Within rev-vdW-DF2, CHNH2/Ru(0001) is found to have a nearest surface Ru distance from adsorbate C of 2.08 Å, a nearest surface Ru distance from adsorbate N of 2.15 Å, a r(C–H) within the adsorbate of 1.10 Å, a r(C–N) within the adsorbate of 1.48 Å and a r(N–H) within the adsorbate of 1.03 Å.